First-principles data

* gaseous ZnCl(acac), acac: acetylacetonato: PBE0-D3(BJ) Zn-Cl distance (centre to ligand) 2.101 Å, Zn-O distance (centre to ligand) 1.911 Å, intrinsic atomic orbital charge on the central Zn 1.45 e, Bader charge on the central Zn 1.26 e
* reactant complex (RC) for the ligand-exchange reaction MoCl4 + Zn(C2H5)2 → Mo(C2H5)Cl3 + Zn(C2H5)Cl in the gas phase, triplet: ωB97X-D3(BJ) Zn-Cl distance (bond that the reaction forms) 2.69 Å, Zn-Cl Mayer bond order (bond that the reaction forms) 0.15
* the transition state of the gas-phase abstraction ZnCl2 + SiCl3 → ZnCl + SiCl4, doublet path: ωB97X-D3(BJ) Zn-Cl distance (breaking bond) 2.39 Å, Zn-Cl Mayer bond order (breaking bond) 0.51, Si-Cl distance (forming bond) 2.29 Å, Si-Cl Mayer bond order (forming bond) 0.71
* gaseous ZnCl(NSi2H6), NSi2H6: disilylamido: PBE0-D3(BJ) Zn-Cl distance (centre to ligand) 2.067 Å, Zn-N distance (centre to ligand) 1.810 Å, intrinsic atomic orbital charge on the central Zn 1.36 e, Bader charge on the central Zn 1.11 e
* gas-phase insertion pathway from ZnCl2 + SiF2 to Zn(SiClF2)Cl: ωB97X-D3(BJ) Zn-Cl distance (reacting bond in the first reactant) 2.08 Å, Zn-Cl Mayer bond order (reacting bond in the first reactant) 1.10, Hirshfeld charge on the Zn in the first reactant 0.56 e
* gaseous ZnCl(NSi2H6)⁺, doublet, cation of: chloro(disilylamido)zinc: ωB97X-D3(BJ) Zn-Cl distance 2.049 Å, Zn-N distance 1.901 Å, Cl-Zn-N angle 180 degrees
* gaseous ZnClBr: PBE0-D3(BJ) Zn-Cl distance (centre to ligand) 2.071 Å, Zn-Br distance (centre to ligand) 2.198 Å, intrinsic atomic orbital charge on the central Zn 1.30 e, Bader charge on the central Zn 1.04 e
* gaseous ZnCl(OCH2CF3)⁺, doublet, cation of: chloro(2,2,2-trifluoroethoxo)zinc: ωB97X-D3(BJ) Zn-Cl distance 2.050 Å, Zn-O distance 1.988 Å, Cl-Zn-O angle 163 degrees
* gaseous ZnCl(OMe)⁺, doublet, cation of: chloro(methoxo)zinc: ωB97X-D3(BJ) Zn-Cl distance 2.041 Å, Zn-O distance 1.906 Å, Cl-Zn-O angle 179 degrees
* gaseous ZnCl2(py), py: pyridine: PBE0-D3(BJ) Zn-Cl distance (centre to ligand) 2.135 Å, Zn-N distance (centre to ligand) 2.062 Å, intrinsic atomic orbital charge on the central Zn 1.38 e, Bader charge on the central Zn 1.15 e
* product complex (PC) for the ligand exchange IrCl3(g) + Zn(C2H5)2(g) → Ir(C2H5)Cl2(g) + Zn(C2H5)Cl(g), triplet: ωB97X-D3(BJ) Zn-Cl distance (bond that the reaction forms) 2.27 Å, Zn-Cl Mayer bond order (bond that the reaction forms) 0.65
* gaseous ZnCl2(OH2): PBE0-D3(BJ) Zn-Cl distance (centre to ligand) 2.107 Å, Zn-O distance (centre to ligand) 2.136 Å, intrinsic atomic orbital charge on the central Zn 1.37 e, Bader charge on the central Zn 1.17 e
* gaseous ZnCl(OMe), name: chloro(methoxo)zinc: ωB97X-D3(BJ) Zn-Cl distance 2.085 Å, Zn-O distance 1.764 Å, Cl-Zn-O angle 176 degrees
* gaseous [ZnCl(SMe)]2: PBE0-D3(BJ) Zn-Cl distance (centre to ligand) 2.117 Å, Zn-S distance (centre to ligand) 2.319 Å, intrinsic atomic orbital charge on the central Zn 1.29 e, Bader charge on the central Zn 1.00 e, distance between the two central atoms 2.905 Å
* gaseous [ZnClBr]2: PBE0-D3(BJ) Zn-Cl distance (centre to ligand) 2.281 Å, Zn-Br distance (centre to ligand) 2.224 Å, intrinsic atomic orbital charge on the central Zn 1.33 e, Bader charge on the central Zn 1.09 e, distance between the two central atoms 3.112 Å
* gaseous ZnCl(StBu)⁻, doublet, anion of: (tert-butanethiolato)chlorozinc: ωB97X-D3(BJ) Zn-Cl distance 2.298 Å, Zn-S distance 2.298 Å, Cl-Zn-S angle 120 degrees